[HSE06 on r2SCAN+rVV10 geometries] antipolar orthorhombic Hf0.5Zr0.5O2 (Pbca) with 6.25% of the cations replaced by Sc and 3.12% of the anions by H, no applied stress, one SQS realization with cell contents Hf15Zr15Sc2O62H2 (remark: not checked against measurements): E_HOMO − E_HOMO(polar Pca2_1 phase), anion-aligned = -0.07 eV, conduction band minimum relative to that of the polar Pca21 phase (aligned at the anions) = -0.15 eV
[HSE06 on r2SCAN+rVV10 geometries] orthorhombic antipolar ZrO2 (space group No. 61, Pbca) containing strontium on 6.25% and tungsten on 6.25% of its cation sites, no applied stress, one SQS realization with cell contents Zr28Sr2W2O64 (remark: not checked against measurements): E_HOMO − E_HOMO(polar Pca2_1 phase), anion-aligned = 0.04 eV, conduction band minimum relative to that of the polar Pca21 phase (aligned at the anions) = -0.14 eV
[HSE06 on r2SCAN+rVV10 geometries] Y-doped monoclinic Hf0.25Zr0.75O2 (P21/c) with Y on 12.5% of cation sites and charge-compensating vacancies on 3.12% of O sites, no applied stress, one SQS realization with cell contents Zr21Hf7Y4O62 (remark: not checked against measurements; a more distorted form of the stress-free polar phase is lower): E_HOMO − E_HOMO(polar Pca2_1 phase), anion-aligned = -0.08 eV, conduction band minimum relative to that of the polar Pca21 phase (aligned at the anions) = -0.13 eV
[HSE06 on r2SCAN+rVV10 geometries] tetragonal (P42/nmc) ZrO2 with Al on 3.12% of the cation sites and V on 3.12% of the cation sites, stress-free, one quasi-random Zr30AlVO64 cell (remark: not checked against measurements): E_HOMO − E_HOMO(polar Pca2_1 phase), anion-aligned = -0.16 eV, conduction band minimum relative to that of the polar Pca21 phase (aligned at the anions) = 0.53 eV
[HSE06 on r2SCAN+rVV10 geometries] orthorhombic antipolar Hf0.5Zr0.5O2 (space group No. 61, Pbca) containing calcium on 3.12% and tantalum on 6.25% of its cation sites, no applied stress, one SQS realization with cell contents Zr15Hf14Ta2CaO64 (remark: not checked against measurements): E_HOMO − E_HOMO(polar Pca2_1 phase), anion-aligned = -0.07 eV, conduction band minimum relative to that of the polar Pca21 phase (aligned at the anions) = -0.06 eV
[HSE06 on r2SCAN+rVV10 geometries] tetragonal (P42/nmc) ZrO2 with N on 3.12% of the anion sites and F on 3.12% of the anion sites, stress-free, Zr32O60N2F2 cell (remark: not checked against measurements): E_HOMO − E_HOMO(polar Pca2_1 phase), anion-aligned = 0.08 eV, conduction band minimum relative to that of the polar Pca21 phase (aligned at the anions) = 0.02 eV